DFT results

When RbCdSbBr3Cl3 (P1) is calculated with rSCAN (remark: doubtful: it includes the strain energy of another functional's geometry), the enthalpy of mixing ΔH_mix from the P312 end members RbCdSbCl6 and RbCdSbBr6 is -0.795 meV atom⁻¹.

We ran LDA on Br2 Cd1 Cl4 Rb1 Sb1 (C2) (remark: doubtful: it includes the strain energy of another functional's geometry) and found that its enthalpy of mixing ΔH_mix from the P312 end members RbCdSbCl6 and RbCdSbBr6 is -1.910 meV atom⁻¹.